DFT results

- Ca3Rh2Bi3 in Cmcm: r²SCAN rigidity modulus 29 GPa, Young modulus 75 GPa
- tetragonal CaZrAs$_{2}$ in I4$_{1}$/amd: r²SCAN rigidity modulus 53 GPa, Young modulus 130 GPa
- BaCu2Al3 in Cmcm: r²SCAN rigidity modulus 54 GPa, Young modulus 131 GPa
- trigonal Zn$_{2}$SeS in P3m1: r2SCAN+rVV10 rigidity modulus 32 GPa, Young modulus 83 GPa
- tetragonal Ag$_{2}$CdSiS$_{4}$ in I-4: r²SCAN rigidity modulus 15 GPa, Young modulus 43 GPa
- tetragonal Ga$_{4}$Sb$_{3}$P in I-42m: r2SCAN+rVV10 rigidity modulus 39 GPa, Young modulus 97 GPa
- ScHfGe4 in Amm2: r²SCAN rigidity modulus 72 GPa, Young modulus 175 GPa
- hexagonal Ca$_{3}$BiN in P6$_{3}$/mmc: r2SCAN+rVV10 rigidity modulus 43 GPa, Young modulus 102 GPa